Computed values

formula  symmetry  method  remark  ΔHf [eV/atom]
Na2CdGeS4  I-42m  LDA  doubtful: it includes the strain energy of another functional's geometry  -0.8